amorphous InGaZnO4 with 6.9 OH per nm², C atom (bonded to 3 H and O) of intact adsorbed MeOH, coverage 0.86 per nm²; HSE06 ΔSCF on r2SCAN+rVV10 geometries (remark: not checked against measurements; one small patch, and a learned potential made the glass; the surface is metastable, as it has a lower form; at best metastable, as a reacted form is lower); core-level C 1s binding-energy shift (relative to C bonded to 3 H and O in gaseous MeOH): -0.70 eV
m-HfO2, point defect Sr_Hf, net spin 0 μB at charge 0 and 1 μB at charge -1, in a metastable form at charge -1; DD-r2SCAN (remark: one charge is never the lowest (negative U); one vibration describes it poorly; such values missed their lab check); effective phonon energy (charge 0, along the 0/-1 configuration coordinate): 72 meV; Huang Rhys factor (charge -1, from the geometry of charge 0): 99; effective phonon energy (charge -1, along the 0/-1 configuration coordinate): 42 meV
[Ti(C4H3O5)(OH)(H2O)2](aq), octahedral, singlet, ligand bound by 1 alcohol O and 2 carboxyl O; ligand, in any protonation state: L-malate; ωB97M-V/SMD//B3LYP-D4 with 12 explicit outer waters; total intrinsic atomic orbital charge on the outer waters: 0.12 e
the reaction acac* + N2H4* → Hacac* + NH2NH* on Mo(321), Hacac: acetylacetone (enol), acac: acetylacetonate; harmonic transition-state theory on optB88-vdW//rev-vdW-DF2 (remark: the same calculation in rev-vdW-DF2 missed its lab check on barriers); log10 of the forward rate constant in s⁻¹ (200 °C, per site at unit coverages): 1.8; log10 of the forward rate constant in s⁻¹ (300 °C, per site at unit coverages): 3.7; log10 of the forward rate constant in s⁻¹ (400 °C, per site at unit coverages): 5.0; log10 of the backward rate constant in s⁻¹ (300 °C, per site at unit coverages): 4.6
bare W(110) slab, reaction [C5H4N]* + MoF6 → F* + [C5H4N]MoF5* at a full inhibitor layer of pyridine (bound by pyridine → C5H4N* + ½ H2; 4.7 per nm²), 1.48 nm² cell, gas at 10 Pa; transition-state theory on r2SCAN+rVV10 (remark: not checked against measurements; each molecule is taken to wait as the bound ion; no saddle was found; the adsorbed precursor is ionized, so this holds only at about one per cell; the product can fall back, so it assumes a further step that takes 1 s; the products lie above the transition state; with estimated vibrations); log10 of the net rate per site in s⁻¹, ignoring competing reactions (250 °C): -9.4; log10 of the net rate per site in s⁻¹, ignoring competing reactions (400 °C): -7.6; log10 of the net rate per site in s⁻¹, ignoring competing reactions (550 °C): -6.5
non-crystalline Ta2O5, reaction Ta-O + H2O → Ta-OH + H-O of one molecule with one Ta-O bond, at one 1.92 Å bond picked for a low product, with the attacked Ta bonded to 6 O, and the leaving O to 2 Ta at an angle of 143° to the bond; r2SCAN+rVV10 (remark: barely checked against measurements; a learned potential made the glass; probably about 0.2 eV too low, to judge by coupled cluster on molecules; the search is unsure in glasses with a metal; the attacked bond doesn't fully break); transition-state energy (relative to the free gas and the empty glass): 0.28 eV
Al(NEt2)3 adsorbed on bare Cu(111), coverage 0.67 per nm², intact; vdW-DF2; shortest bond from adsorbate N to surface Cu: 2.42 Å
the reaction AlH* → Al* + H* on Ru(0001); optB88-vdW//rev-vdW-DF2 (remark: this method puts whole depositions too far uphill); reaction energy (each species adsorbed separately): -0.18 eV
Ru substituting for Al at the Σ3 (112)[1-10] symmetric tilt grain boundary in CsCl-type IrAl, substituting for Al 1.3 Å from the boundary plane, one solute atom per 0.88 nm²; r2SCAN meta-GGA (remark: not checked against measurements); segregation energy from a substitutional site in bulk IrAl (negative if bound): -1.27 eV
the reaction AlH(CH3)2Br* → AlH(CH3)Br* + CH3* on Al-terminated Al3Ti(110); optB88-vdW//rev-vdW-DF2 (remark: this method puts whole depositions too far uphill); reaction energy (each species adsorbed separately): -0.09 eV
pair of neutral Sr and Hg atoms in vacuum, lowest electronic state found, relative to the separate atoms; scalar-relativistic r2SCAN (remark: not checked against measurements); interaction energy (0.35 Å apart): 10310.4 eV; interaction energy (0.4 Å apart): 7112.1 eV; interaction energy (0.45 Å apart): 4998.0 eV; interaction energy (0.5 Å apart): 3554.5 eV; interaction energy (0.6 Å apart): 1929.5 eV; interaction energy (0.7 Å apart): 1130.8 eV
P in place of one Ta atom 0.6 Å below the N-terminated ε-TaN(10-11) surface, P relaxes off the site; rev-vdW-DF2 (remark: this method missed its lab check on pure metals); substitution energy (P taken from gaseous PH3 minus 3/2 H2, Ta returned to solid Ta): 0.92 eV